First-principles data

normal spinel Al$_2$MgO$_4$, W$_{\mathrm{i}}$ by HSE06 (remark: the guest may have taken a host atom's site) → nearest-neighbour W–O distance, charge state +6 1.83 Å, nearest-neighbour W–O distance, charge state +5 1.84 Å
monoclinic ZrO$_2$ (space group P2$_1$/c), W$_{\mathrm{Zr}}$ by DD-RSH-CAM (remark: this charge state isn't settled) → nearest-neighbour W–O distance, charge state -3 2.04 Å, off-centre displacement of the W atom at charge -3 0.65 Å, nearest-neighbour W–O distance, charge state -4 2.06 Å, off-centre displacement of the W atom at charge -4 0.69 Å
cubic Sc$_2$O$_3$, W$_{\mathrm{i}}$ by r2SCAN (remark: this charge state isn't settled) → nearest-neighbour W–O distance, charge state +2 2.11 Å
rhombohedral AlLaO$_3$, W$_{\mathrm{i}}$ by HSE06 → nearest-neighbour W–O distance, charge state +2 1.97 Å, nearest-neighbour W–O distance, charge state +1 2.04 Å, nearest-neighbour W–O distance, charge state 0 2.06 Å, nearest-neighbour W–O distance, charge state -1 2.13 Å
ZrSiO4 (space group I41/amd), W on Si's site by DD-RSH-CAM → nearest-neighbour W–O distance, charge state -1 1.91 Å, off-centre displacement of the W atom at charge -1 0.00 Å, nearest-neighbour W–O distance, charge state -4 1.85 Å, off-centre displacement of the W atom at charge -4 0.44 Å